Computed values

According to HSE06 on r2SCAN geometries, an O atom (bonded to 1 Ga and 2 Zn at 1.84 to 1.86 Å) in amorphous Ga-Zn mixed oxide with a molar Ga-to-Zn ratio of 1:2 (quenched, defect-free, sample ID 5) (remark: such values missed their lab check; a learned potential made the glass) has a quadrupole coupling C_Q of ¹⁷O of 5.68 MHz.

According to r2SCAN+rVV10//rev-vdW-DF2, the reaction CH3CH2I* → CH2CH2I* + H* on Ru(0001) precovered with 1.9 chd per nm² (1.59 nm² cell, chd: 1,3-cyclohexadiene) (remark: the same calculation in rev-vdW-DF2 missed its lab check on clean surfaces' barriers; any barrier to entering the layer is left out; only an estimate, as no saddle converged; a reactant or product has no intact minimum; further bonds break past the saddle) has an energy of the transition state relative to the gas-phase reactant of -0.35 eV.

According to RPBE on rescaled r2SCAN geometries, interstitial boron (Bᵢ) diffusion in VSi₂ in P6₂22 (remark: not checked against measurements; reaching this path from the most stable site may cost more) has a migration barrier for diffusion in three dimensions (without zero-point energy) of 2.17 eV and a migration barrier for diffusion in three dimensions (with zero-point energy from r2SCAN) of 2.13 eV.

At the TASK on r2SCAN geometries level, GaSb:S (F-43m, [S] = 1.1×10²¹ cm⁻³, 6.25% of the Sb sublattice) (periodically arranged neutral impurities, cell dimensions from r2SCAN+rVV10 for the undoped crystal, no spin-orbit interaction) (remark: the same calculation in HSE06 missed its lab check) shows a calculated change in the band gap (undoped host with as many electrons in jellium) of -0.013 eV.

According to r2SCAN+rVV10, layered hexagonal phase of Zn₀.₆₇Mg₀.₃₃O with yttrium on 12.5% of the cation sites and a compensating cation-vacancy concentration of 6.25% of those sites, constrained to stay flat (cell and ions relaxed to zero stress, single Zn₂₃Mg₁₆Y₆O₄₈ SQS cell) has a mean Bader charge of Zn of 1.29 e, a mean Bader charge of Mg of 1.74 e, a mean Bader charge of Y of 2.15 e and a mean Bader charge of O of -1.47 e.

According to r2SCAN on HSE06 geometries, a Ca_{Zr} center in m-ZrO₂ (charge -1, spin 1/2, about C1 symmetry, nucleus: O with 3 Zr at 2.04 to 2.18 Å, 2.75 Å from the atom with the most spin) (remark: this charge is never the stable one) has a quadrupole coupling eQVzz/h of ¹⁷O of -1.42 MHz and a net spin on the atom (in its Voronoi cell) of 0.071 electrons.

At the HSE06 on r2SCAN geometries level, an O atom (bonded to 4 Zn; 3.98 Å from the defect) at an O vacancy holding one H (charge +1; as H on metal; the missing O was bonded to 3 In and 1 Zn; nearest metals In at 2.0 Å, In at 2.3 Å, Zn at 2.6 Å, In at 2.7 Å and In at 3.6 Å) in amorphous In-Zn mixed oxide with a molar In-to-Zn ratio of 1:3 (remark: such values missed their lab check; a learned potential made the glass) shows a quadrupole coupling C_Q of ¹⁷O of 2.39 MHz.

According to r²SCAN, polar Pca2₁ ZrO₂ with cation-site Al and anion-site Cl fractions of 3.12% and 1.56% respectively (0 GPa, one Zr₃₁AlO₆₃Cl quasirandom supercell, spatially uniform +P to −P switching, cross-plane oxygen motion through Pbcm) (remark: not checked against measurements) has a switching barrier of 140.1 meV per formula unit, an energy of the reversed state relative to the start, with the dopants left in place of 0.1 meV per formula unit and a spontaneous polarization (half the charge switched along c) of 71.4 μC/cm².